Computed values

PdPtNi2Ge2 (P4mm) by DFT (LDA) -> theoretical band gap 0.00 eV
Li2AgPSe3S (Cm, no. 8) by DFT-r2SCAN -> theoretical band gap 1.86 eV
YTiIr2 (P4/mmm, no. 123) by HSE12s -> theoretical band gap 0.00 eV
CS2 (Cmce, no. 64), pressurized to 3 GPa by B3PW91 -> theoretical band gap 3.68 eV
ordered Ga0.6Al0.4P0.4As0.6 (R3m, no. 160) by AM05 -> theoretical band gap 1.14 eV
ReFeNi (P3m1, no. 156) by DFT-HSE06 (remark: not the ground state) -> theoretical band gap 0.00 eV
SiO2 (C2, no. 5), (010)-plane biaxial strain: -0.8% by DFT-HSE06 -> theoretical band gap 7.52 eV; vs measured: unstrained SiO2 (amorphous, fused silica): band gap = 9.0 eV (298 K)
Sb2S5 (C2/c, no. 15) by optB86b-vdW (remark: doubtful: the gap is so narrow that the bands may be crossed or inverted) -> theoretical band gap 0.07 eV
Na4IrO4 (C2/m, no. 12) by DFT-HSE06 -> theoretical band gap 2.11 eV
Al4RhNi (I422, no. 97) by DFT-HSE06 -> theoretical band gap 0.00 eV
VMo3Cu4Al4 (I4mm), at 8 GPa by DFT-HSE06 -> theoretical band gap 0.00 eV
Ag2HgSnS4 (I-42m), -1% uniaxial strain along [001] by vdW-DF2 -> theoretical band gap 0.00 eV; vs measured: unstrained Ag2HgSnS4 (orthorhombic): band gap = 1.45 eV (77 K)
AgAl4 (I4/mmm, no. 139) by HISS -> theoretical band gap 0.00 eV
Sr3CuAg2As3 (R32, no. 155) by HSE12s -> theoretical band gap 0.00 eV
Zr3N4 (C2/m, no. 12) by DFT-HSE06 -> theoretical band gap 1.74 eV; vs measured: Zr3N4 (cubic Th3P4 type, I-43d): band gap = 1.6 eV (direct; spectroscopy combined with theory, soft X-ray spectroscopy)
NaMgAs (R-3m, no. 166) by r2SCANh -> theoretical band gap 2.11 eV